Calculated properties

RPBE run on In_6 on clean TiC(100), lowest-energy structure found, unreacted with the surface (remark: the same calculation in r2SCAN+rVV10 missed its lab check; a larger cell may hold a lower, longer shape) finished: binding energy per atom against isolated adatoms (positive if bound) = 0.29 eV, energy to detach one atom as an isolated adatom = 0.37 eV, binding energy per atom against free atoms (positive if bound) = 1.93 eV, energy to split into adsorbed clusters of 4 and 2 atoms = 0.89 eV, energy to split into adsorbed clusters of 3 and 3 atoms = 0.96 eV
PBE0-D3(BJ)/SMD//B3LYP-D4 run on aqueous reaction Si(OH)3-OH + H3PO4 (Si-O bond cleavage), 1 additional explicit water molecule(s), etchant 1 mol/L, associative pathway (remark: this method missed its lab check; in ωB97M-V/SMD it lies below a neighboring minimum, so is no barrier from that side) finished: Gibbs energy of the first transition state relative to the separated reactants (Si-O forms and H transfer, 25 °C) = 43.7 kJ/mol
r²SCAN+rVV10 run on α-cristobalite SiO2(101) surface with 4.9 single silanol groups/nm², reaction Y-O-H* + AlMe3 → Y-O-AlMe2* + CH4 (next cycle's ligand exchange; following O-H* + YCp3 → O-Y(C5H5)2* + CpH and then O-Y(C5H5)2* + H2O → O-Y(C5H5)(OH)* + CpH and then O-Y(C5H5)(OH)* + H2O → O-Y(OH)2* + CpH; the grafted Y is bonded to three O and one OH of the surface), in-plane supercell area of 1.63 nm² (remark: this method missed its lab check on barriers; a surface group had already gained or lost an atom, unlike in the equation; the starting fragment isn't quite the equation's) finished: activation barrier (from the adsorbed state) = 1.16 eV, transition-state energy (relative to the separated reactants) = -0.95 eV, reverse barrier (from the adsorbed products) = 1.61 eV
r²SCAN on r²SCAN+rVV10 geometries run on organosilicate glass (SiCOH) with one methyl group to three Si (modelled as Si30C10O55H30), reaction Si-CH3 + H2S → Si-SH + CH4 of one molecule with one Si-CH3 bond, at one 1.84 Å bond picked for a low transition state, with the attacked Si bonded to 3 O and 1 C, and the leaving C to 3 H and 1 Si at angles of 111°, 111° and 111° to the bond (remark: barely checked against measurements; the glass is a bond-switching model; probably about 0.2 eV too low, to judge by coupled cluster on molecules) finished: transition-state energy (relative to the free gas and the empty glass) = 2.31 eV, activation barrier (from the molecule's lowest state beside the bond) = 2.46 eV
transition-state theory on r²SCAN+rVV10 run on Si2N2O in non-crystalline form, reaction Si-O + CH3OH → Si-OCH3 + H-O of one molecule with one Si-O bond, one bond chosen as representative, 1.64 Å long, coordination 1 O + 3 N at the attacked Si and 2 Si at the leaving O, angle at that O 114° (remark: not checked against measurements; a learned potential made the glass; other bonds change too; the attacked bond doesn't fully break; a higher saddle may lie on the way; no tunnelling or back reaction) finished: log10 of the rate per bond in s⁻¹ (in equilibrium with the gas at 1 bar, 400 °C) = -21.8, log10 of the rate per bond in s⁻¹ (in equilibrium with the gas at 1 bar, 900 °C) = -11.1
r²SCAN+rVV10 run on substrate-free HfO2 film 6 cation layers thick, cut parallel to the (111) plane of the monoclinic P21/c crystal, bare, 1 Ti_Hf per 49 Å² cell, dopants in the second cation layer (remark: not checked against measurements) finished: mean change on doping in the bond vectors of cation layer 1 (counted from the face near the dopants) = 0.05 Å, mean change on doping in the bond vectors of cation layer 2 (counted from the face near the dopants) = 0.07 Å, mean change on doping in the bond vectors of cation layer 3 (counted from the face near the dopants) = 0.03 Å, mean change on doping in the bond vectors of cation layer 4 (counted from the face near the dopants) = 0.01 Å, mean change on doping in the bond vectors of cation layer 5 (counted from the face near the dopants) = 0.00 Å, mean change on doping in the bond vectors of cation layer 6 (counted from the face near the dopants) = 0.00 Å
PBE0-D3(BJ)/SMD//B3LYP-D4 run on Ti-N bond-breaking reaction in wet etching of an oxidized titanium nitride surface (modeled as the cluster Ti(OH)3-NHTi(OH)3) by aqueous HF2⁻, 1 M etchant, 3 more waters treated explicitly, bond from the metal to the incoming group forms first (remark: this method missed its lab check; includes the metal's uptake of water; the metal may hold too few waters; forms with a further bridge, which can be much lower, were left out) finished: Gibbs energy of the reactant complex relative to the separated reactants (25 °C) = -11.6 kJ/mol, Gibbs energy of the first transition state relative to the separated reactants (Ti-F forms, 25 °C) = 0.7 kJ/mol, Gibbs energy of the second intermediate relative to the separated reactants (with the bond whole and a new group other than water on the metal, 25 °C) = -63.8 kJ/mol, Gibbs energy of the third transition state relative to the separated reactants (Ti-N breaks, 25 °C) = -53.5 kJ/mol
HSE06-D3(BJ)//r²SCAN+rVV10 with a ωB97M-V cluster correction run on β-Si3N4(0001) with NH2 at 6.0 × 10¹⁴ cm⁻² and NH at 6.0 × 10¹⁴ cm⁻², reaction N-SiH(NMe2)2* + NH3 + NH3 → N-SiH(NH2)(NMe2)* + HNMe2 + NH3 (co-reactant's ligand exchange; following N-H* + SiH(NMe2)3 → N-SiH(NMe2)2* + HNMe2; the grafted Si is bonded to one NH of the surface), in-plane supercell area of 1.50 nm² (remark: not checked against measurements) finished: co-adsorption energy of both molecules before reaction (negative if bound) = -0.66 eV, reaction energy (from the separated reactants to the separated products) = 0.27 eV, reaction energy (from the separated reactants to the adsorbed products, before desorption) = -0.43 eV, desorption energy of both gaseous products = 0.70 eV
r2SCAN meta-GGA run on O vacancy with added H near the amorphous La2O3/amorphous SiO2 interface, z = 0.5 Å into amorphous La2O3, with z = 0 at interface 1 (remark: one site in one model; the glass itself may hold the carrier; the passivant doesn't stay bonded at the defect; a nearby site is lower; a lower state of another sort isn't counted; includes a wider rearrangement of the stack; an unsure charge correction; the same calculation in HSE06 missed its lab check) finished: transition level above valence band of amorphous La2O3 (+3/+1) = 0.91 eV
CCSD(T)//ωB97X-D3(BJ) run on dissociative electron ionisation of isolated FeF2(CO)2 (products: FeF2(CO), CO⁺, 2 e⁻) (remark: not checked against measurements) finished: thermochemical threshold energy at 0 K = 14.50 eV
r²SCAN on r²SCAN+rVV10 geometries run on hydroxylated (-111) face of monoclinic-phase HfO2 bearing 2.3 terminal and 2.3 bridging OH groups per square nanometer, adsorbed product of the step O-H* + Sb(NMe2)3 → O-Sb(NMe2)2* + HNMe2, 0.76 nm⁻² coverage (remark: the product may have lower forms) finished: shift of the vacuum level by the adsorbate (relative to the adsorbate-free surface) = -0.84 eV
rev-vdW-DF2 run on reaction of gaseous Mo(PF3)6 with 2 SiH3CH3(g) to give solid MoSi2, 6 PF3(g), 2 H2(g) and 2 CH4(g) (remark: this method missed its lab check, putting depositions too far uphill) finished: reaction free energy with each gas at 1 bar (200 °C) = -4.50 eV, reaction free energy with each gas at 1 bar (300 °C) = -5.51 eV, reaction free energy with each gas at 1 bar (400 °C) = -6.50 eV
RPBE on r²SCAN geometries run on IrO2 in P42/mnm, vacancy-assisted zirconium migration, substitutional on the Ir site, paired with V_Ir (remark: not checked against measurements; a structure wasn't relaxed in its final electronic state; activation energies built on it missed their lab check) finished: migration barrier (along [001]) = 4.11 eV, upper bound on the migration barrier (in all three dimensions) = 4.11 eV, top of the highest hop in which the guest moves (above the lowest guest-vacancy pair) = 2.27 eV
r2SCAN meta-GGA run on a-InGaZnO (In:Ga:Zn = 2:1:3), O atom (bonded to 3 In and 1 Ga; 2.75 Å from the defect) at interstitial H (charge +1; as a hydroxyl; nearest metals In at 2.5 Å, In at 2.6 Å, Ga at 2.6 Å, Zn at 2.7 Å and In at 2.7 Å) (remark: such values missed their lab check; a learned potential made the glass) finished: quadrupole coupling C_Q of ¹⁷O = 2.01 MHz, field-gradient asymmetry η = 0.78
rev-vdW-DF2 run on surface reaction Si2H6(ads) → 2 SiH3(ads) on Mo(110) with 2.3 preadsorbed Cp ligands per nm², in-plane cell area 1.75 nm² (remark: this method missed its lab check on clean surfaces' barriers; the path may rise further; any barrier to entering the layer is left out; only an estimate, as no saddle converged; the top lies below the separated reactants or products) finished: energy of the transition state relative to the gas-phase reactant = -0.43 eV
RPBE-D3(0) on r²SCAN+rVV10 geometries run on one Se atom on free-standing graphene with a divacancy whose 4 rim atoms are replaced by N (remark: barely checked against measurements) finished: binding energy (at its deepest site, against the free atom, positive if bound) = 0.66 eV
HSE06 hybrid DFT run on YAG (Y3Al5O12), iron-on-yttrium substitution (remark: less sure for a partly filled d or f shell; a charge may not be stable; the carriers may be the host's own; the host's gap may be too narrow; this method missed its lab check) finished: transition level above valence band (-1/-2) = 6.27 eV, transition level below conduction band (-1/-2) = 0.01 eV
optB88-vdW on rev-vdW-DF2 geometries run on adsorbate-free AlN(10-10), ordered monolayer of the phosphonic acid C6H2F5O3P (R-PO(OH)2 → RPO3H* + H*, R = pentafluorophenyl, H* on a surface anion), packing density 2.59 molecules/nm², 2 per supercell (remark: not checked against measurements; protons moved, so the layer isn't quite the equation's product) finished: reaction energy per molecule (from the uncoated surface and the gas, negative if favourable) = -7.10 eV
HSE06 hybrid DFT run on interstitial of N within the atomic layer of free-standing single-layer InSe (remark: such sites, shapes and spins missed their lab check) finished: net spin moment (charge -1) = 0.0 μB, distance from the N atom to its nearest neighbour, In (charge -1) = 2.08 Å, Bader charge of the N atom (charge -1) = -1.52 e
DFT (PBEsol) run on clean Ir(111), band of the bend of IrH bonded to 9 Ir (the higher in wavenumber of 2 such; one mode per cell) at the reacting site before the step C5H5* + H* → CpH (earlier: CpH dissociates at a bond to H), in-plane cell area of 1.0 nm² (remark: such values missed their lab check in r2SCAN+rVV10) finished: harmonic wavenumber = 461 cm-1
r2SCAN meta-GGA run on amorphous In-Ga mixed oxide with a molar In-to-Ga ratio of 3:1, Ga atom (bonded to 4 O at 1.82 to 1.89 Å) (the higher in coupling of 2 such), quenched, defect-free, sample ID 6 (remark: such values missed their lab check; a learned potential made the glass; the sign means little, as η is near 1) finished: quadrupole coupling C_Q of ⁷¹Ga = 25.1 MHz, field-gradient asymmetry η = 0.93
LC-ωPBE-D3(BJ)/SMD//B3LYP-D4 run on breaking of the Si-O bond in a cluster model of SiO2, Si(OH)2F-OSi(OH)3, by H3PO4 with H3O⁺ participation in the aqueous phase, 3 additional explicit water molecules, 1 M preassociated etchant, alternative associative pathway, not the lowest path found (remark: this method missed its lab check) finished: Gibbs energy barrier at 25 °C (largest rise from the reactants or any minimum reached first) = 61.0 kJ/mol
RPBE//rev-vdW-DF2 run on reaction Ru(acac)3* → Ru(CH3C(O)CC(CH3)O)(acac)2* + H* on Al-terminated RuAl(100) precovered with 11.2 H per nm², 1.61 nm² cell, acac: acetylacetonate (remark: the barrier may be far too high, as the path may not begin at the reactant's lowest pose; any barrier to entering the layer is left out) finished: energy of the transition state relative to the gas-phase reactant = 1.47 eV
DD-PBE0 on HSE06 geometries run on A-La2O3, nitrogen-nitrogen pair (N_O–N_O), charge +2, spin 1, on the O site with 6 La at a mean 2.73 Å and the O site with 4 La at a mean 2.39 Å, about Cs symmetry, nucleus: O with 6 La at 2.61 to 2.88 Å, 4.11 Å from the atom with the most spin, mean of 2 alike finished: isotropic ¹⁷O hyperfine coupling a = -0.85 MHz, axial ¹⁷O hyperfine coupling b (A∥ = a + 2b) = -0.66 MHz, quadrupole coupling eQVzz/h of ¹⁷O = 0.59 MHz, net spin on the atom (in its Voronoi cell) = 0.009 electrons